DFT results

r²SCAN gives cubic MnIn2O4 in Fd-3m a net spin moment of 0.0 Bohr magnetons per atom.

GGA-PBE predicts that tetragonal La3FeAl2O9 in P4/mmm (remark: doubtful: the k-mesh, or the interpolation on it, may be too coarse) has an electron spin polarization in an energy window around E_F of -57.93 % and a maximum spin magnetic moment on a single atom of 2.119 μ_B.